Computed values

With PBEsol, we obtain for YLa3O6 (Cm, monoclinic) an elastic Debye temperature of 297.9 K.

With r²SCAN, we obtain for a Sn-on-Mg substitution (Sn_Mg) in Pd5YMg2 (I4/mmm, tetragonal) (1/8 substitution) a lattice constant a of 4.195 Å, a lattice constant c of 15.07 Å, a mean distance from the doped site to its 12 nearest neighbours of 2.821 Å and a change in volume per atom of 0.800 %.

With r²SCAN, we obtain for a W-on-Ti substitution (W_Ti) (6-fold site) in CuTi10Sb5 (C2, monoclinic) (1/20 substitution) a density of states within about 0.4 eV of the Fermi level of 0.830 states/eV per atom.

Calculations on a Si-on-Ge substitution (Si_Ge) (site 2 of 4) in Mn2Y3Ge7 (Cmmm, orthorhombic) (x_Si = 7.14%) with LDA yield a density of states within about 0.4 eV of the Fermi level of 0.589 states/eV per atom.

Calculations on a vanadium-on-Mo substitution in NiMoP (Pnma, orthorhombic) (1/8 substitution) with MACE-MPA-0 (machine-learned potential) yield a substitution energy of -0.5 eV.

With r²SCAN, we obtain for ScSeS (P-1, triclinic) a lattice constant a of 3.893 Å, a lattice constant b of 5.169 Å and a lattice constant c of 6.981 Å.

With MVS, we obtain for AlZn2MgCa(100) (I-4m2, tetragonal) (t_film = 12.6 Å) a work function of 3.6 eV.

With rev-vdW-DF2, we obtain for a two-dimensional crystal of GaSeF (Pnnm, orthorhombic) (2 monolayers) an electron affinity of 5.1 eV.